Computed values

VMnO4(011) slab in No. 15, on: anion
functional: r2SCAN+U
adsorption energy of atomic hydrogen on a surface anion: -1.66 eV

MgZn4Te5 in I-4
functional: hybrid DFT (HSE06)
calculated minimum direct band gap: 2.36 eV
calculated fundamental gap including spin–orbit effects: 2.06 eV
theoretical density: 5.13 g/cm^3
formation energy ΔE_cp relative to the most competing phases: 8 meV atom⁻¹

Y6C2N in C2/m
functional: DFT (r2SCAN)
largest atomic magnetic moment: 0.04 μ_B
magnetisation μ_0M: 0.06 T
abs((N_↑ − N_↓)/(N_↑ + N_↓)) at E_F: 3 %

Ru3Sc3Pa in No. 160
functional: DFT (r2SCAN)
ΔH_f: -0.61 eV atom⁻¹